formula, space group, case, functional, atomic volume [Å^3/atom]
tetragonal Mg1 Pb2 S2 Se1, I4/mmm, pressurized to 8 GPa, LDA, 21.1